Simulation summary

Within PBE0-D3(BJ)//ωB97X-D3(BJ), the gas-phase dissociative ionization e⁻ + HfCl4(py) → HfCl3(py)⁺ + Cl + 2 e⁻ (py: pyridine) (remark: not checked against measurements) is found to have a 0 K thermochemical threshold energy of 10.28 eV.

dissociative electron attachment to gas-phase HfCl3(NC4H8) producing HfCl3⁻ and NC4H8 (ligand: pyrrolidino) was studied in PBE0-D3(BJ)//ωB97X-D3(BJ) (remark: not checked against measurements), where its 0 K thermochemical threshold energy equals 2.88 eV.

the gas-phase dissociative electron attachment e⁻ + TiCpH → TiH + Cp⁻ was studied in ωB97M-V//ωB97X-D3(BJ) (remark: not checked against measurements), where its 0 K thermochemical threshold energy equals 2.59 eV.

Within CCSD(T)//ωB97X-D3(BJ), dissociative electron capture by FSO3H in the gas phase giving SO2F + OH⁻ (parent molecule: fluorosulfonic acid) (remark: not checked against measurements) is found to have a 0 K thermochemical threshold energy of 2.16 eV.

Within r²SCAN-D4//ωB97X-D3(BJ), e + CHCl2I → H + CCl2I+ + 2e (dissociative ionization, gas phase) is found to have a 0 K thermochemical threshold energy of 11.45 eV.

the gas-phase dissociative electron attachment e⁻ + ZrMeCl2 → ZrMeCl + Cl⁻ was studied in r²SCAN-D4//ωB97X-D3(BJ) (remark: not checked against measurements; a ground state's spin is unsure), where its 0 K thermochemical threshold energy equals 1.80 eV.

the gas-phase ion-pair formation e⁻ + CoEt(CO)3 → CoEt(CO)2⁻ (rearranged) + CO⁺ + e⁻ was studied in r²SCAN-D4//ωB97X-D3(BJ) (remark: not checked against measurements; the double hybrid and the other functionals disagree), where its 0 K thermochemical threshold energy equals 14.29 eV.

ion-pair production in the gas phase (e + MnOCl → MnCl⁺ + O⁻ + e) was studied in r²SCAN-D4//ωB97X-D3(BJ) (remark: not checked against measurements), where its 0 K thermochemical threshold energy equals 10.70 eV.

the gas-phase ion-pair formation e⁻ + Ru(C2Me2)(CO)4 → Ru(CO)4⁻ + MeC≡CMe⁺ + e⁻ (C2Me2: 2-butyne) was studied in r²SCAN-D4//ωB97X-D3(BJ) (remark: not checked against measurements), where its 0 K thermochemical threshold energy equals 7.99 eV.

the gas-phase dissociative ionization e⁻ + ZrCp2Cl2 → ZrCpCl2 + Cp⁺ + 2 e⁻ was studied in B2GP-PLYP-D3(BJ)//ωB97X-D3(BJ) (remark: not checked against measurements), where its 0 K thermochemical threshold energy equals 12.17 eV.

Within ωB97M-V//ωB97X-D3(BJ), the gas-phase ion-pair formation e⁻ + AlMe2(O2CH) → AlMe2⁺ + O2CH⁻ + e⁻ (remark: not checked against measurements) is found to have a 0 K thermochemical threshold energy of 8.65 eV.

Within ωB97M-V//ωB97X-D3(BJ), e + Ru(C6H6)2 → C6H6 + Ru(C6H6)+ + 2e (dissociative ionization, gas phase) (remark: not checked against measurements) is found to have a 0 K thermochemical threshold energy of 8.01 eV.